Calculations on a surface W atom (bonded to 10 W, and to Cl and Al of the adsorbate; 0.1 Å above the adsorbate-free surface's top heavy atom; one of 2 alike) beside intact adsorbed AlCl3 on clean W(110) (coverage 0.88 per nm²) with PBEsol ΔSCF on r2SCAN+rVV10 geometries (remark: its lab check passed, but had no case like this; at best metastable, as a reacted form is lower) yield a W 4f7/2 BE (vs. EF, one-point calibration to experiment) of 31.35 eV and a W 4f7/2 relative binding energy (substrate line set to zero) of -0.04 eV. Calculations on a W atom (in F5W; bonded to 5 F, and to Co of the surface) of the adsorbed product of the step WF6 → WF5* + F* on bare Co(0001) (coverage 1.19 per nm²) with RPBE ΔSCF on r2SCAN+rVV10 geometries (remark: its lab check passed, but had no case like this; its calibration, in a metal, may not carry over; the product may have lower forms; about the mean of a spin-split line; less sure for a transition metal in a compound) yield a W 4f7/2 BE (vs. EF, one-point calibration to experiment) of 33.64 eV. Calculations on a W atom (in F5W; bonded to 5 F, and to Ir of the surface) of the adsorbed product of the step WF6 → WF5* + F* on bare Ir(111) (coverage 0.98 per nm²) with RPBE ΔSCF on r2SCAN+rVV10 geometries (remark: its lab check passed, but had no case like this; its calibration, in a metal, may not carry over; the product may have lower forms; less sure for a transition metal in a compound) yield a W 4f7/2 BE (vs. EF, one-point calibration to experiment) of 34.02 eV. With LAK ΔSCF on r2SCAN geometries, we obtain for a W atom (bonded to 1 N at 1.90 Å, 1 O at 1.94 Å and 5 W at 2.61 to 3.27 Å; bonded to the added N; in the electrode's outer plane that the polarization points towards) at interstitial N (in the electrode's outer plane that the polarization points towards) in a stack of o-phase Hf0.5Zr0.5O2 with W(001) top and bottom electrodes and 6.0 added O per nm² (remark: atoms' shifts narrowly missed their lab check; one small model of the interface; the stack has a lower, rebuilt form; atoms move off their sites) a Fermi-level-referenced W 4f7/2 binding energy (calibrated with one measured line) of 31.58 eV and a W 4f XPS peak shift on the binding-energy scale, measured from the mean position inside the defect-free electrode of 0.55 eV.